Calculated properties

ordered SrTi0.5Zr0.5O3 (I4/m, No. 87) by DFT (PBEsol) (remark: doubtful) -> hole mass (harmonic mean over directions) 2.038 m_e
Ga3Al3As5P (P3m1, No. 156) by PET-OMat-S (machine-learned potential) -> elastic constant C44 35.95 GPa, Poisson's ratio (Hill average) 0.242, Vickers hardness (empirical estimate) 6.121 GPa, longitudinal speed of sound in a polycrystal 5.355 km/s, transverse speed of sound in a polycrystal 3.124 km/s, elastic Debye temperature 361.8 K
Pd-Pt-Ni compound PdPt2Ni9 (Cmmm, No. 65) by EAM (force field) (remark: without LO-TO splitting) -> top optical phonon 289 cm⁻¹
InGa5P6 (P3m1) by vdW-DF -> hole mass (harmonic mean over directions) 0.223 m_e